alpha-quartz SiO2 (P3221), C on O's site next to interstitial Li, charge 0, spin 1/2, about C1 symmetry, nucleus: Li with 4 O at 1.74 to 2.16 Å, part of the defect, 4.69 Å from the atom with the most spin
functional: PBEsol on HSE06 geometries
isotropic ⁷Li hyperfine coupling a: 0.00 MHz
axial ⁷Li hyperfine coupling b (A∥ = a + 2b): 0.26 MHz
quadrupole coupling eQVzz/h of ⁷Li: 0.29 MHz
net spin on the atom (in its Voronoi cell): 0.000 electrons

2H-aluminum nitride, Be–Li defect pair (Be_Al–Li_Al), charge -1, spin 1, about C1 symmetry, nucleus: Li with 4 N at 1.91 to 2.30 Å, part of the defect, 2.18 Å from the atom with the most spin
functional: HSE06
isotropic ⁷Li hyperfine coupling a: -1.35 MHz
axial ⁷Li hyperfine coupling b (A∥ = a + 2b): -1.64 MHz
quadrupole coupling eQVzz/h of ⁷Li: 0.37 MHz
field-gradient asymmetry η: 0.63
net spin on the atom (in its Voronoi cell): 0.073 electrons
net p spin on the atom (in its PAW sphere): 0.008 electrons

rock-salt magnesium oxide, Li–Li defect pair (Li_Mg–Li_Mg), charge -1, spin 1/2, about C2v symmetry, nucleus: Li with 5 O at 2.02 to 2.19 Å, part of the defect, 2.33 Å from the atom with the most spin, mean of 2 alike
functional: PBEsol on HSE06 geometries
remark: HSE06, which gave the structure, may spread the hole too far
isotropic ⁷Li hyperfine coupling a: -2.04 MHz
axial ⁷Li hyperfine coupling b (A∥ = a + 2b): 0.90 MHz
quadrupole coupling eQVzz/h of ⁷Li: -0.01 MHz
net spin on the atom (in its Voronoi cell): 0.000 electrons